Relaxed structures from a DFT study of these cases:
- an O vacancy with 2 Al in place of 2 Hf beside it near the interface of amorphous HfO2 on amorphous InGaZnO4
- an O vacancy near the interface of amorphous HfO2 on amorphous InGaZnO4

They can include metastable forms and reference structures, such as a clean host or a free molecule. Learned potentials proposed many of the starting structures, and made any amorphous part.

A periodic cell (Al2Ga20Hf38In20O159Zn20), relaxed in HSE06:
259
Lattice="11 0 0 0 11 0 0 0 26.3517" pbc="T T T"
O 7.989 1.163 0.058
O 6.058 8.532 0.102
O 4.329 5.884 0.297
In 1.669 9.45 0.291
O 5.16 0.236 0.507
O 3.415 8.442 0.612
Ga 0.793 4.362 0.732
O 10.324 5.634 0.747
Zn 5.107 2.147 1.042
In 9.671 2.065 0.987
O 0.142 7.985 1.18
O 7.203 5.522 1.506
O 7.737 9.883 1.465
Zn 6.859 7.534 1.603
In 4.809 9.699 1.827
Zn 7.236 0.679 2.043
In 1.894 1.118 2.003
O 0.625 2.813 1.971
O 1.778 5.425 1.97
In 3.572 6.723 2.009
In 9.669 9.417 1.967
O 0.72 10.34 1.972
Ga 8.996 5.589 2.13
O 3.57 2.326 2.312
O 6.505 2.525 2.4
O 8.637 7.465 2.409
O 9.188 3.763 2.579
Zn 6.142 4.368 2.646
Ga 0.651 6.828 2.579
O 9.134 1.029 2.837
O 5.223 7.851 2.778
O 3.22 10.622 2.905
Zn 2.98 4.005 3.046
O 2.03 7.892 3.115
O 4.562 5.178 3.273
O 5.864 10.941 3.346
O 10.393 5.961 3.612
Ga 1.732 9.691 3.62
Zn 4.312 1.162 3.811
Zn 8.083 2.572 3.755
In 10.967 3.839 3.813
O 10.013 9.256 4.03
O 1.123 0.559 4.257
O 1.821 4.061 4.588
O 7.4 5.875 4.577
In 8.798 7.57 4.629
In 10.026 0.292 4.691
In 5.427 6.867 4.672
Ga 6.544 10.233 4.904
O 6.889 8.467 5.041
O 10.12 2.599 5.244
O 6.984 3.035 5.233
O 3.391 6.431 5.227
O 3.827 2.315 5.388
O 2.086 9.362 5.421
O 8.006 0.3 5.455
In 3.413 4.386 5.895
Ga 7.12 4.684 5.955
O 5.255 10.967 6.01
Zn 5.525 2.009 6.124
In 1.783 0.373 6.239
Ga 2.738 7.823 6.176
O 5.411 5.239 6.445
O 9.595 7.443 6.599
O 10.796 10.601 6.627
O 4.473 8.248 6.792
Ga 10.553 3.057 6.974
Zn 0.033 8.69 7.078
Ga 7.886 0.904 7.178
Ga 4.572 9.969 7.405
O 8.157 4.83 7.476
O 10.865 4.774 7.529
O 1.535 7.437 7.492
O 0.889 1.845 7.592
Zn 5.313 6.762 7.716
O 6.519 1.993 7.765
Ga 9.507 6.073 7.805
O 2.861 10.555 7.839
O 9.204 2.121 7.877
O 2.893 4.234 7.955
Zn 1.482 5.634 8.256
O 8.45 10.589 8.309
In 10.376 0.402 8.623
O 6.942 7.159 8.693
O 5.737 10.245 8.754
Zn 2.07 2.502 8.943
In 7.716 3.377 8.972
O 0.3 9.537 9.111
In 7.385 9.059 9.187
O 4.018 2.26 9.323
O 4.29 6.155 9.303
Zn 5.618 1.078 9.383
Ga 4.242 4.196 9.398
O 9.91 6.792 9.538
Ga 2.148 9.816 9.471
O 3.663 8.788 9.858
O 6.063 4.309 9.989
O 1.702 5.831 10.215
O 2.152 0.383 10.449
O 7.144 1.861 10.395
Ga 3.019 7.101 10.45
O 0.936 2.951 10.543
O 8.952 4.085 10.498
In 6.097 6.415 10.519
Ga 10.614 8.361 10.536
O 10.037 1.001 10.642
O 8.89 9.317 10.714
O 1.49 8.312 11.001
O 3.457 3.936 11.122
Ga 9.356 5.81 11.068
O 6.218 8.59 11.143
Ga 4.676 9.604 11.221
O 5.114 0.349 11.286
In 8.189 0.429 11.408
In 3.562 1.694 11.38
Ga 1.506 4.441 11.381
Zn 0.681 0.507 11.621
O 7.734 6.34 11.725
In 10.058 2.876 11.802
Zn 6.788 3.235 11.849
O 4.265 6.588 11.914
O 10.059 7.44 12.215
O 10.74 4.965 12.259
In 8.023 8.435 12.458
Ga 3.869 4.942 12.722
O 0.372 9.94 12.706
O 3.624 9.183 12.757
O 8.248 2.237 12.854
Ga 1.729 8.702 12.867
O 5.383 3.89 13.036
O 0.358 1.831 13.141
O 2.173 4.165 13.185
O 7.886 10.537 13.186
O 3.138 1.148 13.362
Al 10.89 6.369 13.408
Zn 5.114 7.601 13.517
O 1.546 6.954 13.572
O 6.94 7.864 14.051
Zn 10.975 10.955 14.204
Hf 1.957 2.485 14.267
Zn 3.44 10.404 14.317
O 4.098 5.735 14.527
Hf 7.806 1.063 14.679
O 9.996 6.295 14.921
O 1.899 9.045 14.899
Hf 5.361 4.197 15.046
O 7.192 4.971 14.98
O 6.105 2.299 15.135
Zn 8.046 6.76 15.137
O 9.534 0.365 15.344
O 4.56 8.195 15.28
Hf 2.743 7.201 15.43
O 1.159 0.448 15.705
O 3.572 3.063 15.685
O 0.84 2.925 15.797
O 8.732 2.647 15.9
O 6.654 10.914 15.88
O 4.123 10.703 16.049
O 1.572 5.741 16.245
Al 7.854 4.077 16.371
Hf 4.987 1.376 16.568
Hf 5.757 9.194 16.567
Hf 10.479 1.637 16.682
O 7.587 8.1 16.787
Hf 10.686 6.066 16.894
Hf 1.254 9.746 16.859
O 10.721 8.149 17.047
O 6.181 4.279 17.216
O 8.608 5.434 17.209
O 2.632 8.163 17.202
Hf 2.087 3.614 17.394
O 10.997 4.167 17.593
O 10.577 10.719 17.754
O 5.236 7.554 17.86
O 6.182 1.604 18.102
O 3.736 2.382 18.124
Hf 9.086 8.899 18.11
Hf 6.787 6.353 18.188
O 2.406 10.466 18.287
O 9.474 2.039 18.389
O 1.233 2.132 18.497
O 5.259 10.042 18.458
O 8.061 10.508 18.605
O 2.56 5.018 18.733
Hf 3.645 8.698 18.988
O 10.656 6.109 19.143
Hf 5.418 3.304 19.185
O 8.195 7.373 19.216
Hf 10.174 3.752 19.364
Hf 2.703 0.993 19.616
O 5.828 5.399 19.608
Hf 9.783 0.45 19.661
O 1.771 7.971 19.703
Hf 6.452 0.309 19.76
O 10.107 9.176 19.878
Hf 1.504 5.956 20.102
O 6.975 2.618 20.239
O 8.647 4.76 20.171
O 4.697 1.368 20.31
O 0.684 0.287 20.561
O 4.356 7.698 20.603
O 3.134 10.076 20.591
O 9.917 2.24 20.787
O 4.381 3.856 20.821
O 0.569 4.17 20.758
Hf 9.356 6.615 20.811
O 8.222 0.254 20.962
Hf 0.877 9.254 21.023
O 2.424 2.098 21.367
O 6.117 9.95 21.422
Hf 4.703 5.805 21.526
O 0.183 7.113 21.625
Hf 7.731 3.687 21.762
O 2.591 5.983 21.817
Hf 0.557 2.319 21.926
O 8.141 7.836 21.857
O 6.573 5.315 22.18
Hf 4.279 9.33 22.218
Hf 4.269 2.425 22.329
Hf 8.022 9.793 22.357
O 10.198 9.64 22.534
O 9.006 5.417 22.608
O 2.16 8.744 22.564
O 4.194 0.343 22.835
O 6.334 2.566 22.907
O 5.14 7.464 23.02
O 8.952 2.833 23.184
O 4.196 4.364 23.196
Hf 1.6 6.971 23.278
O 0.702 0.868 23.474
Hf 7.29 6.78 23.475
O 0.568 3.464 23.567
O 8.589 0.12 24.002
O 7.259 8.823 24.048
O 3.302 2.19 24.315
Hf 9.773 4.457 24.294
O 4.053 9.381 24.438
Hf 10.494 10.438 24.364
Hf 7.532 1.977 24.477
O 0.178 6.08 24.477
O 6.198 0.411 24.629
O 3.003 6.441 24.572
Hf 4.197 0.33 24.884
O 5.977 6.016 24.85
O 0.684 8.715 24.914
Hf 1.258 2.092 25.047
O 8.653 6.419 24.987
Hf 3.908 4.451 25.148
Hf 4.625 7.531 25.226
O 8.157 3.74 25.338
Hf 10.246 7.32 25.77
O 9.33 9.228 25.805
Hf 7.361 10.059 25.757
O 10.874 0.761 25.946
O 5.412 3.291 25.88
O 10.682 3.311 25.913
O 2.2 3.767 26.029
Zn 6.769 4.798 26.128
O 2.429 0.468 26.172
